At the rVV10 level, a sheet of Pt2SSe2Te (P21) (3 layers) shows a cleavage energy of 0.5 J m⁻².
According to PET-MAD-S 1.6+D3(BJ) (machine-learned potential), a two-dimensional crystal of magnesium molybdate (MgMoO4) (C2/c) (2 layers) has a cleavage energy of 0.4 J m⁻².
According to r²SCAN+D3(BJ), a two-dimensional crystal of PtTe6V2 (C2/m) (1 layer) has a cleavage energy of 0.5 J m⁻².
According to r²SCAN+D3(BJ), a two-dimensional crystal of F6MgMo (C2/m) (2 layers) has a cleavage energy of 0.3 J m⁻².
At the r²SCAN+D3(BJ) level, a two-dimensional crystal of HfS2Se2Ta (Cm) (2 layers) shows a cleavage energy of 0.4 J m⁻².
At the r²SCAN+D3(BJ) level, a two-dimensional crystal of BiS2Sb3Te4 (Pm) (1 layer) shows a cleavage energy of 0.3 J m⁻².
According to r²SCAN+rVV10, a sheet of WTe2 (P-6m2) (3 layers) has a cleavage energy of 0.4 J m⁻².
At the HSE06+D3 level, a sheet of HfPt2S3Se3 (Cm) (3 layers) shows a cleavage energy of 0.3 J m⁻².
According to r²SCAN+D3(BJ), a sheet of HfTiS2Se2 (Pm) (3 layers) has a cleavage energy of 0.4 J m⁻².
According to rev-vdW-DF2, a two-dimensional crystal of S4ScTa (P2/m) (1 layer) has a cleavage energy of 0.4 J m⁻².
According to r²SCAN+D3(BJ), a sheet of InSb5Te9 (Cm) (2 layers) has a cleavage energy of 0.3 J m⁻².
According to r²SCAN+D3(BJ), a two-dimensional crystal of Cl2OOs (Immm) (2 layers) has a cleavage energy of 0.3 J m⁻².
At the rVV10 level, a two-dimensional crystal of SSeSn (C2/m) (1 layer) shows a cleavage energy of 0.4 J m⁻².
At the rVV10 level, a two-dimensional crystal of Hf3S4Se2 (P31m) (2 layers) shows a cleavage energy of 0.4 J m⁻².
According to rVV10, a two-dimensional crystal of BiMgZn (C2/m) (2 layers) has a cleavage energy of 0.5 J m⁻².
According to r²SCAN+D3(BJ), a two-dimensional crystal of HfPtSe3Te (Cm) (2 layers) has a cleavage energy of 0.4 J m⁻².